Simulation summary

La2Au5Al3 in Ibam, no. 72 by DFT-r2SCAN -> CIE 1976 lightness 80, color coordinate a* 1, CIELAB b* 9, CIELAB chroma 9
ScPd9Sb2 in P4/mmm, no. 123 by DFT-r2SCAN -> CIE 1976 lightness 82, color coordinate a* -1, CIELAB b* 2, CIELAB chroma 2
Pd7GaAs2Te2 in I4/mmm, no. 139 by DFT-r2SCAN -> CIE 1976 lightness 86, color coordinate a* -1, CIELAB b* 6, CIELAB chroma 6
ScNiRhAl in F-43m, no. 216 by DFT-r2SCAN -> CIE 1976 lightness 68, color coordinate a* 0.00, CIELAB b* -3, CIELAB chroma 3
IrPd2Ga2 in Cmmm, no. 65 by DFT-r2SCAN -> CIE 1976 lightness 75, color coordinate a* 1, CIELAB b* 7, CIELAB chroma 7
W2Be17 in R-3m, no. 166 by DFT-r2SCAN -> CIE 1976 lightness 74, color coordinate a* 2, CIELAB b* 3, CIELAB chroma 3
Pt6Cu5Al in Cmmm, no. 65 by DFT-r2SCAN -> CIE 1976 lightness 80, color coordinate a* 2, CIELAB b* 2, CIELAB chroma 3
SrAgZn2Sn in Imm2, no. 44 by DFT-r2SCAN -> CIE 1976 lightness 79, color coordinate a* -2, CIELAB b* 1, CIELAB chroma 2
MgIr in C2/m, no. 12 by DFT-r2SCAN -> CIE 1976 lightness 79, color coordinate a* 1, CIELAB b* -5, CIELAB chroma 5
Pt5Ga3 in Pbam, no. 55 by DFT-r2SCAN -> CIE 1976 lightness 81, color coordinate a* 1, CIELAB b* 4, CIELAB chroma 4
Hf2Pt3Zn2 in C2/m by DFT-r2SCAN -> CIE 1976 lightness 76, color coordinate a* -2, CIELAB b* 9, CIELAB chroma 9
SrLaI4 in C2/c, no. 15 by r2SCAN+rVV10 -> CIE 1976 lightness 42, color coordinate a* 3, CIELAB b* 1, CIELAB chroma 3